Calculated properties

r2SCAN+rVV10 with HSE06 band edges run on Cu2CdGeTeSe3 [Cm], interstitial H, in the growth that favours it most finished: E_f(q = +1, E_F = E_VBM) = 1.23 eV, E_f(q = -1, E_F = E_VBM) = 2.39 eV